With r2SCAN meta-GGA, we obtain for Ba2Ni2Cu [P63mc] a density of 5.31 g/cm³, an energy above competing phases of 4 meV/atom, a cohesive energy of 3.48 eV/atom and a states at Fermi level of 0.64 per eV per atom.
Calculations on Pd8Zn9 [Immm] with r2SCAN meta-GGA yield a density of 10.11 g/cm³, an energy above competing phases of 5 meV/atom, a cohesive energy of 3.27 eV/atom and a states at Fermi level of 0.22 per eV per atom.
Calculations on AcPaO4 [R-3m] with r2SCAN meta-GGA yield a density of 9.69 g/cm³, an energy above competing phases of -113 meV/atom and a cohesive energy of 7.49 eV/atom.
Calculations on Li8CuAg2AuSb4 [I-42m] with r2SCAN meta-GGA yield a density of 6.11 g/cm³, an energy above competing phases of 16 meV/atom and a cohesive energy of 2.76 eV/atom.